Calculated properties

formula, space group, system, method, work function [eV]
Co3Ni, "P63/mmc, no. 194", (10-10) slab, r²SCAN, 4.76
Ti4TaOs, "C2/m, no. 12", (110) slab, r²SCAN, 3.65
La5Sb4Te, Immm, (010) surface, r²SCAN+rVV10, 3.39
SrAuAs, "P63/mmc, no. 194", (10-12) slab, r²SCAN, 3.31